With PBEsol ΔSCF on r2SCAN+rVV10 geometries, we obtain for an N atom (in C4H13HfN2O; bonded to 2 C and Hf; one of 2 alike) of the adsorbed product of the step O-Hf(NMe2)3* + H2O → O-Hf(NMe2)2(OH)* + HNMe2 (earlier: Hf(NMe2)4 binds at O-H and loses NMe2 as HNMe2) on surface-hydroxylated m-ZrO₂(001) (7.5 OH_br/nm²) (0.93 nm⁻² coverage) (remark: not checked against measurements; the product may have lower forms) a N 1s ΔBE (ref.: N bound to 2 C and 1 Hf in gaseous Hf[N(CH3)2]4) of -0.63 eV.